First-principles data

crystal & symmetry & method & remark & largest spin moment on one atom [μB] \\
\hline
GaCo$_2$LiO$_4$ & I$\bar{4}$2m, tetragonal & LDA+U & not the ground state & 2.566 \\